reaction Rh(MeCp)* → Rh* + (MeCp)* on Rh(100)
functional: rev-vdW-DF2
remark: this method puts whole depositions too far uphill; a ligand is bound by another atom than usual; an adsorbate's ring lies on the surface, and has nearly left its metal
reaction energy (each species adsorbed separately): -0.16 eV

Si(111), with one H on each top Si atom, etch step (*Si)SiI3 + I(g) → *Si• + SiI4(g) (I• breaking the last Si-Si back bond; once the site has reacted with 2 HI), 1.15 nm² cell
functional: r²SCAN+rVV10
remark: not checked against measurements; other bonds change too; the path was followed in a higher electronic state; without the halogen atom's spin-orbit coupling
reaction energy (from the separated reactants to the adsorbed products, before desorption): -2.02 eV